Computed values

Na2Li2HfS2O2 (space group C2/m) by HSE06 => density 4.162 g cm⁻³, mean nearest-neighbor separation 2.183 angstrom, a-axis lattice constant 11.92 angstrom, b lattice parameter 3.365 angstrom, lattice constant c 8.280 angstrom, lattice angle β of the conventional cell 126.5 °